Crystal, Symmetry, System, Theory, Remark, Result
MoSi2, I4/mmm, "freestanding 0.78-nm-thick (001)-oriented thin film, 6-atomic-layer slab, both surfaces Si-terminated, unrelaxed spacing of 1.29 Å to the subsurface Mo layer, T = 300 K, transport along [110]", PBEsol + non-self-consistent spin-orbit coupling on rescaled r2SCAN geometries, not checked against measurements; very sensitive to the Fermi level, ballistic conductance per width 3.76 G₀/nm; ballistic conductance per cross-sectional area 0.374 ×10¹⁵ S/m²; ratio to the bulk's ballistic conductance per area 3.09; ratio to the bulk's conductivity (at the same constant relaxation time) 2.34
RhAl, Pm-3m, "free-standing 4 nm thick (110) film, 19 atomic layers, 300 K, current along [1-10]", PBEsol + non-self-consistent spin-orbit coupling on rescaled r2SCAN geometries, not checked against measurements, ballistic conductance per width (Fermi level shifted by -0.2 eV) 17.8 G₀/nm; ballistic conductance per width (Fermi level shifted by -0.1 eV) 17.9 G₀/nm; ballistic conductance per width (Fermi level shifted by +0.1 eV) 20.5 G₀/nm; ballistic conductance per width (Fermi level shifted by +0.2 eV) 23.9 G₀/nm
CoSi2, Fm-3m, "freestanding 1.23-nm-thick (111)-oriented thin film, conduction along [10-1] at 300 K, slab of 12 atomic layers cleaved to leave Si 0.77 Å above the underlying Co plane on each face, ordered array of 8.2 H adatoms per nm² on the upper face", DFT (r2SCAN), not checked against measurements, ballistic conductance per width (Fermi level shifted by -0.2 eV) 11.4 G₀/nm; ballistic conductance per width (Fermi level shifted by -0.1 eV) 11.6 G₀/nm; ballistic conductance per width (Fermi level shifted by +0.1 eV) 10.2 G₀/nm; ballistic conductance per width (Fermi level shifted by +0.2 eV) 9.42 G₀/nm
Ta, Im-3m, "free-standing 1.16 nm thick (100) film, 7 atomic layers, 300 K, current along [011]", PBEsol + non-self-consistent spin-orbit coupling on rescaled r2SCAN geometries, not checked against measurements, ballistic conductance per width (Fermi level shifted by -0.2 eV) 17.7 G₀/nm; ballistic conductance per width (Fermi level shifted by -0.1 eV) 16.5 G₀/nm; ballistic conductance per width (Fermi level shifted by +0.1 eV) 13.3 G₀/nm; ballistic conductance per width (Fermi level shifted by +0.2 eV) 11.2 G₀/nm
Ir, Fm-3m, "freestanding 0.67-nm-thick (111)-oriented thin film, slab of 3 atomic layers, ordered H adlayer (7.8 atoms/nm²) on the top surface, 300 K, transport along [10-1]", RPBE on rescaled r2SCAN geometries, not checked against measurements, ballistic conductance per width 12.9 G₀/nm; ballistic conductance per cross-sectional area 1.49 ×10¹⁵ S/m²; ratio to the bulk's ballistic conductance per area 0.747; ratio to the bulk's conductivity (at the same constant relaxation time) 0.583; ratio to the clean film's ballistic conductance (along the same crystal direction) 0.718
CoAl, Pm-3m, "free-standing 0.2 nm thick (110) film, 1 atomic layer, 300 K, current along [001]", r2SCAN on rescaled PBEsol geometries, not checked against measurements, ballistic conductance per width (Fermi level shifted by -0.2 eV) 2.44 G₀/nm; ballistic conductance per width (Fermi level shifted by -0.1 eV) 2.49 G₀/nm; ballistic conductance per width (Fermi level shifted by +0.1 eV) 2.96 G₀/nm; ballistic conductance per width (Fermi level shifted by +0.2 eV) 3.46 G₀/nm
TaAs, I4_1md, "freestanding 0.67-nm-thick (112)-oriented thin film, [1-10] transport at 300 K, 6 atomic planes, top and bottom surfaces differ, upper one terminated by Ta", PBEsol on rescaled r2SCAN geometries, not checked against measurements; functionals differ widely on its moments; very sensitive to the Fermi level, ballistic conductance per width 2.69 G₀/nm; ballistic conductance per cross-sectional area 0.311 ×10¹⁵ S/m²; ratio to the bulk's ballistic conductance per area 7.10; ratio to the bulk's conductivity (at the same constant relaxation time) 2.43
CoSi, P2_13, "freestanding 0.66-nm-thick (100)-oriented thin film, 12-atomic-layer slab, both sides Co/Si-terminated and cleaved 0.87 Å above the next Co/Si plane, top side covered by an ordered F overlayer (5.2 atoms nm⁻²), at 300 K, current parallel to the more conductive in-plane <100> axis", RPBE on rescaled r2SCAN geometries, not checked against measurements; functionals differ widely on its moments, ballistic conductance per width (Fermi level shifted by -0.2 eV) 3.04 G₀/nm; ballistic conductance per width (Fermi level shifted by -0.1 eV) 2.42 G₀/nm; ballistic conductance per width (Fermi level shifted by +0.1 eV) 2.94 G₀/nm; ballistic conductance per width (Fermi level shifted by +0.2 eV) 3.48 G₀/nm
TiN, Fm-3m, "freestanding 1.48-nm-thick (100)-oriented thin film, number of atomic layers: 7, T: 300 K, transport axis: [011]", PBEsol on rescaled r2SCAN geometries, not checked against measurements, ballistic conductance per width 24.0 G₀/nm; ballistic conductance per cross-sectional area 1.27 ×10¹⁵ S/m²; ratio to the bulk's ballistic conductance per area 0.998; ratio to the bulk's conductivity (at the same constant relaxation time) 0.919
TiSi2, Fddd, "free-standing 0.87 nm thick (111) film, with a the shortest axis and c the longest, 14 atomic layers, both faces Si-terminated and cut 0.28 Å above the next Si layer, 300 K, current along [1-10]", PBEsol on rescaled r2SCAN geometries, not checked against measurements; partly reconstructed from the ideal cut, ballistic conductance per width 5.21 G₀/nm; ballistic conductance per cross-sectional area 0.467 ×10¹⁵ S/m²; ratio to the bulk's ballistic conductance per area 0.749; ratio to the bulk's conductivity (at the same constant relaxation time) 0.394
NiSi2, Fm-3m, "free-standing 0.62 nm thick (111) film, 6 atomic layers, both faces Si-terminated and cut 0.78 Å above the next Ni layer, with 8 H atoms/nm² adsorbed in an ordered layer on the top face, 300 K, current along [10-1]", PBEsol on rescaled r2SCAN geometries, not checked against measurements, ballistic conductance per width 4.93 G₀/nm; ballistic conductance per cross-sectional area 0.614 ×10¹⁵ S/m²; ratio to the bulk's ballistic conductance per area 1.05; ratio to the bulk's conductivity (at the same constant relaxation time) 0.793; share of the ballistic conductance in the majority spin channel 40 %
ScAl3, Pm-3m, "freestanding 1.02-nm-thick (100)-oriented thin film, 5 atomic layers thick, Al-terminated top and bottom, top side covered with 6 ordered O adatoms per nm², current in the [010] direction at 300 K", PBEsol on rescaled r2SCAN geometries, not checked against measurements, ballistic conductance per width (Fermi level shifted by -0.2 eV) 4.37 G₀/nm; ballistic conductance per width (Fermi level shifted by -0.1 eV) 4.71 G₀/nm; ballistic conductance per width (Fermi level shifted by +0.1 eV) 5.90 G₀/nm; ballistic conductance per width (Fermi level shifted by +0.2 eV) 5.75 G₀/nm
Rh, Fm-3m, "freestanding 1.76-nm-thick (111)-oriented thin film, number of atomic layers: 8, T: 300 K, transport axis: [1-21]", DFT (r2SCAN), "not checked against measurements; the relaxation wasn't fully converged; magnetic here, unlike the bulk, perhaps spuriously; its moments are unsure; functionals differ widely on its moments", ballistic conductance per width 40.1 G₀/nm; ballistic conductance per cross-sectional area 1.77 ×10¹⁵ S/m²; ratio to the bulk's ballistic conductance per area 0.767; ratio to the bulk's conductivity (at the same constant relaxation time) 0.638; share of the ballistic conductance in the majority spin channel 50 %
RuSi, Pm-3m, "free-standing 1.77 nm thick (111) film, 21 atomic layers, both faces Si-terminated, 300 K, current along [10-1]", RPBE on rescaled r2SCAN geometries, not checked against measurements, ballistic conductance per width 10.1 G₀/nm; ballistic conductance per cross-sectional area 0.439 ×10¹⁵ S/m²; ratio to the bulk's ballistic conductance per area 0.997; ratio to the bulk's conductivity (at the same constant relaxation time) 0.776
MoP, P-6m2, "freestanding 0.8-nm-thick (0001)-oriented thin film, 5 atomic layers thick, Mo-terminated top and bottom, top side covered with 5.5 ordered N adatoms per nm², current in the [11-20] direction at 300 K", PBEsol on rescaled r2SCAN geometries, not checked against measurements, ballistic conductance per width (Fermi level shifted by -0.2 eV) 5.33 G₀/nm; ballistic conductance per width (Fermi level shifted by -0.1 eV) 4.69 G₀/nm; ballistic conductance per width (Fermi level shifted by +0.1 eV) 4.26 G₀/nm; ballistic conductance per width (Fermi level shifted by +0.2 eV) 4.26 G₀/nm
Cu, Fm-3m, "free-standing 2.28 nm thick (110) film, 18 atomic layers, 300 K, current along [1-10]", PBEsol on rescaled r2SCAN geometries, not checked against measurements, ballistic conductance per width (Fermi level shifted by -0.2 eV) 34.2 G₀/nm; ballistic conductance per width (Fermi level shifted by -0.1 eV) 34.4 G₀/nm; ballistic conductance per width (Fermi level shifted by +0.1 eV) 34.3 G₀/nm; ballistic conductance per width (Fermi level shifted by +0.2 eV) 34.3 G₀/nm
AlRu, Pm-3m, "freestanding 1.04-nm-thick (100)-oriented thin film, 7 atomic layers thick, Al-terminated top and bottom, top side covered with 5.6 ordered Cl adatoms per nm², current in the [010] direction at 300 K", PBEsol on rescaled r2SCAN geometries, not checked against measurements, ballistic conductance per width 10.6 G₀/nm; ballistic conductance per cross-sectional area 0.787 ×10¹⁵ S/m²; ratio to the bulk's ballistic conductance per area 0.615; ratio to the bulk's conductivity (at the same constant relaxation time) 0.472; ratio to the clean film's ballistic conductance (along the same crystal direction) 0.977
Ag, Fm-3m, "freestanding 0.24-nm-thick (111)-oriented thin film, 1 atom thick, at 300 K, current in the [10-1] direction", PBEsol + non-self-consistent spin-orbit coupling on rescaled r2SCAN geometries, not checked against measurements, ballistic conductance per width (Fermi level shifted by -0.2 eV) 3.01 G₀/nm; ballistic conductance per width (Fermi level shifted by -0.1 eV) 3.05 G₀/nm; ballistic conductance per width (Fermi level shifted by +0.1 eV) 3.12 G₀/nm; ballistic conductance per width (Fermi level shifted by +0.2 eV) 3.16 G₀/nm
ZrN, Fm-3m, "free-standing 1.37 nm thick (100) film, 6 atomic layers, 300 K, current along [011]", RPBE on rescaled r2SCAN geometries, not checked against measurements, ballistic conductance per width (Fermi level shifted by -0.2 eV) 16.3 G₀/nm; ballistic conductance per width (Fermi level shifted by -0.1 eV) 16.2 G₀/nm; ballistic conductance per width (Fermi level shifted by +0.1 eV) 16.7 G₀/nm; ballistic conductance per width (Fermi level shifted by +0.2 eV) 17.7 G₀/nm
NiSi, Pnma, "freestanding 1.79-nm-thick (100)-oriented thin film, 28-atomic-layer slab, both surfaces Si-terminated, unrelaxed spacing of 0.87 Å to the subsurface Ni layer, T = 300 K, transport along [010]", RPBE on rescaled r2SCAN geometries, not checked against measurements, ballistic conductance per width (Fermi level shifted by -0.2 eV) 12.3 G₀/nm; ballistic conductance per width (Fermi level shifted by -0.1 eV) 12.9 G₀/nm; ballistic conductance per width (Fermi level shifted by +0.1 eV) 11.3 G₀/nm; ballistic conductance per width (Fermi level shifted by +0.2 eV) 10.4 G₀/nm
Ru2Si, Pnma, "freestanding 0.62-nm-thick (001)-oriented thin film, 10-atomic-layer slab, both surfaces Si-terminated, unrelaxed spacing of 0.24 Å to the subsurface Ru layer, T = 300 K, transport along [010]", RPBE on rescaled r2SCAN geometries, not checked against measurements, ballistic conductance per width 4.95 G₀/nm; ballistic conductance per cross-sectional area 0.616 ×10¹⁵ S/m²; ratio to the bulk's ballistic conductance per area 0.833; ratio to the bulk's conductivity (at the same constant relaxation time) 0.701
NbAs, I4_1md, "freestanding 0.59-nm-thick (001)-oriented thin film, 4 atomic layers thick, inequivalent surfaces, Nb-terminated top covered by an ordered chlorine overlayer at 8.3 atoms nm⁻², T = 300 K, current ∥ the less conductive in-plane ⟨100⟩ axis", PBEsol on rescaled r2SCAN geometries, not checked against measurements, ballistic conductance per width 2.06 G₀/nm; ballistic conductance per cross-sectional area 0.274 ×10¹⁵ S/m²; ratio to the bulk's ballistic conductance per area 5.04; ratio to the bulk's conductivity (at the same constant relaxation time) 2.12; ratio to the clean film's ballistic conductance (along the same crystal direction) 0.437
Pt, Fm-3m, "freestanding 1.18-nm-thick (100)-oriented thin film, number of atomic layers: 6, T: 300 K, transport axis: [001]", r2SCAN on rescaled PBEsol geometries, not checked against measurements, ballistic conductance per width 22.6 G₀/nm; ballistic conductance per cross-sectional area 1.48 ×10¹⁵ S/m²; ratio to the bulk's ballistic conductance per area 0.717; ratio to the bulk's conductivity (at the same constant relaxation time) 0.512
AlNi, Pm-3m, "freestanding 0.61-nm-thick (110)-oriented thin film, slab of 3 atomic layers, ordered Cl adlayer (8.6 atoms/nm²) on the top surface, 300 K, transport along [1-10]", PBEsol on rescaled r2SCAN geometries, not checked against measurements; the adsorbed atoms are so close that they probably repel and overlap, ballistic conductance per width (Fermi level shifted by -0.2 eV) 3.91 G₀/nm; ballistic conductance per width (Fermi level shifted by -0.1 eV) 4.19 G₀/nm; ballistic conductance per width (Fermi level shifted by +0.1 eV) 5.56 G₀/nm; ballistic conductance per width (Fermi level shifted by +0.2 eV) 6.00 G₀/nm
AlMo3, Pm-3n, "freestanding 0.75-nm-thick (111)-oriented thin film, 11 atomic layers, Al-terminated on both sides, T = 300 K, transport along [10-1]", PBEsol + non-self-consistent spin-orbit coupling on rescaled r2SCAN geometries, not checked against measurements, ballistic conductance per width (Fermi level shifted by -0.2 eV) 2.38 G₀/nm; ballistic conductance per width (Fermi level shifted by -0.1 eV) 2.04 G₀/nm; ballistic conductance per width (Fermi level shifted by +0.1 eV) 3.16 G₀/nm; ballistic conductance per width (Fermi level shifted by +0.2 eV) 2.43 G₀/nm
Ru, P6_3/mmc, "freestanding 0.7-nm-thick (10-10)-oriented thin film, [0001] transport at 300 K, ordered chlorine adlayer of 8.7 atoms per nm² on top of a slab of 6 atomic layers, each face cut at a plane of ruthenium 0.78 Å above the next plane", RPBE on rescaled r2SCAN geometries, not checked against measurements; functionals differ widely on its moments; the adsorbed atoms are so close that they probably repel and overlap, ballistic conductance per width (Fermi level shifted by -0.2 eV) 9.18 G₀/nm; ballistic conductance per width (Fermi level shifted by -0.1 eV) 10.4 G₀/nm; ballistic conductance per width (Fermi level shifted by +0.1 eV) 7.56 G₀/nm; ballistic conductance per width (Fermi level shifted by +0.2 eV) 8.52 G₀/nm
Al2Cu, I4/mcm, "freestanding 0.99-nm-thick (110)-oriented thin film, 9 atomic planes, both surfaces truncated at the Al plane 1.35 Å above the next Al plane, ordered array of 4.9 O adatoms per nm² on the upper surface, current in the [1-1-1] direction at 300 K", PBEsol on rescaled r2SCAN geometries, not checked against measurements, ballistic conductance per width 7.85 G₀/nm; ballistic conductance per cross-sectional area 0.613 ×10¹⁵ S/m²; ratio to the bulk's ballistic conductance per area 0.624; ratio to the bulk's conductivity (at the same constant relaxation time) 0.404; ratio to the clean film's ballistic conductance (along the same crystal direction) 0.633
Nb, Im-3m, "freestanding 0.94-nm-thick (110)-oriented thin film, number of atomic layers: 4, T: 300 K, transport axis: [1-1-1]", RPBE on rescaled r2SCAN geometries, not checked against measurements, ballistic conductance per width (Fermi level shifted by -0.2 eV) 18.8 G₀/nm; ballistic conductance per width (Fermi level shifted by -0.1 eV) 17.8 G₀/nm; ballistic conductance per width (Fermi level shifted by +0.1 eV) 15.0 G₀/nm; ballistic conductance per width (Fermi level shifted by +0.2 eV) 14.2 G₀/nm
AlTi, P4/mmm, "freestanding 0.7-nm-thick (110)-oriented thin film, indices of the four-atom cell, 5 atomic layers, both faces Al-terminated, 300 K, current along [1-10]", PBEsol on rescaled r2SCAN geometries, not checked against measurements; functionals differ widely on its moments, ballistic conductance per width 8.68 G₀/nm; ballistic conductance per cross-sectional area 0.963 ×10¹⁵ S/m²; ratio to the bulk's ballistic conductance per area 1.08; ratio to the bulk's conductivity (at the same constant relaxation time) 1.05
Co, P6_3/mmc, "freestanding 2.97-nm-thick (0001)-oriented thin film, number of atomic layers: 15, T: 300 K, transport axis: [11-20]", DFT (PBEsol), not checked against measurements, ballistic conductance per width 43.8 G₀/nm; ballistic conductance per cross-sectional area 1.14 ×10¹⁵ S/m²; ratio to the bulk's ballistic conductance per area 1.02; ratio to the bulk's conductivity (at the same constant relaxation time) 1.02; share of the ballistic conductance in the majority spin channel 43 %
PtSi, Pnma, "freestanding 0.56-nm-thick (100)-oriented thin film, 8-atomic-layer slab, both surfaces Si-terminated, unrelaxed spacing of 0.96 Å to the subsurface Pt layer, T = 300 K, transport along [010]", RPBE on rescaled r2SCAN geometries, not checked against measurements, ballistic conductance per width (Fermi level shifted by -0.2 eV) 5.88 G₀/nm; ballistic conductance per width (Fermi level shifted by -0.1 eV) 6.27 G₀/nm; ballistic conductance per width (Fermi level shifted by +0.1 eV) 4.58 G₀/nm; ballistic conductance per width (Fermi level shifted by +0.2 eV) 4.47 G₀/nm
Mo, Im-3m, "freestanding 1.18-nm-thick (111)-oriented thin film, number of atomic layers: 13, T: 300 K, transport axis: [1-21]", PBEsol + non-self-consistent spin-orbit coupling on rescaled r2SCAN geometries, not checked against measurements, ballistic conductance per width (Fermi level shifted by -0.2 eV) 10.1 G₀/nm; ballistic conductance per width (Fermi level shifted by -0.1 eV) 9.26 G₀/nm; ballistic conductance per width (Fermi level shifted by +0.1 eV) 6.58 G₀/nm; ballistic conductance per width (Fermi level shifted by +0.2 eV) 8.22 G₀/nm